Calculated properties

[r²SCAN] Ni₂Ir [Cmcm], face: (1 1 0): weighted surface energy γ̄ (Wulff shape) = 2.28 J/m^2, flatness of the Wulff polyhedron = 1.02, crystal elongation from the Wulff construction = 1.01, sphericity Ψ of the equilibrium particle shape = 0.92, energy of formation for a particle 5 nanometres in size = 0.253 eV atom⁻¹, proportion of the equilibrium crystal habit covered by {110} faces = 5 %